Simulation summary

[r2SCAN] Co4PtGa5 [P4/m], (210) surface: work function = 4.7 eV
[r2SCAN] MoNb (211) surface [Pm-3m]: work function = 3.9 eV
[r2SCAN] Al₄Rh₃Ru (211) surface [Im-3m]: work function = 4.5 eV
[r²SCAN+rVV10] ZnTc₂Zr (100) surface [Fm-3m]: work function = 4.1 eV
[r2SCAN] Zr₃ON (0001) surface [R-3]: work function = 4.2 eV
[r2SCAN] LaBiS [P4/nmm], (110) surface: work function = 3.4 eV
[r2SCAN] Al₂PdRu (111) surface [P4/mmm]: work function = 4.8 eV
[r2SCAN] Pd5Cu2In2 [P42/mnm], (110) surface: work function = 4.5 eV
[r2SCAN] ScTbSe₂ (100) surface [C2/m]: work function = 2.9 eV
[r2SCAN] AuLa₅Te₄ (110) surface [I4/mmm]: work function = 2.8 eV
[r2SCAN] TaAlSi [Cmcm], (111) surface: work function = 4.3 eV
[r2SCAN] Nb6RhAl [Pm-3], (110) surface: work function = 4.0 eV
[PBEsol] Tc₂MoSi (110) surface [P4/mmm]: work function = 4.7 eV
[r2SCAN] Ga₂Ni₄MnHf (01-15) surface [R-3m]: work function = 4.2 eV
[r²SCAN+rVV10] Tm₃S₄ (100) surface [I4/mmm]: work function = 3.1 eV
[PBEsol] Nb₆N₇ (3-2-12) surface [R-3]: work function = 3.2 eV